| crystal | space group | case | functional | remark | formation enthalpy [eV] |
|---|---|---|---|---|---|
| Ga7AlTe4Se4 | P3m1 | neutral Ga vacancy (site 6 of 7), 48-atom cell, from the pure elements | r2SCAN meta-GGA | doubtful: it includes the strain energy of another functional's geometry | 1.80 |
| Au7GaSn2Sb2 | I4/mmm | neutral Sn-on-Au antisite (6-fold site), 24-atom cell, from the pure elements | r2SCAN+SOC | doubtful: it includes the strain energy of another functional's geometry | 0.60 |
| lead tin selenide Pb₇SnSe₈ | P1̄ | neutral tin antisite on the selenium site (Sn_{Se}) (site 4 of 4), 32-atom cell, μ_i = μ_i(pure element) | r2SCAN meta-GGA | doubtful | 2.78 |
| Hf8C3N3S2 | P-3m1 | neutral C vacancy (site 1 of 2), 48-atom cell, from the pure elements | HSE06 hybrid DFT | doubtful: it includes the strain energy of another functional's geometry | 1.35 |